compound & space group & method & mean nearest-neighbour (NN) distance of palladium for a coordination number of 4 [Å] & mean nearest-neighbour (NN) distance of platinum for a coordination number of 4 [Å] \\
\hline
PtPdNa2K2As4 & C2/m & HSE06 & 2.500 & 2.494 \\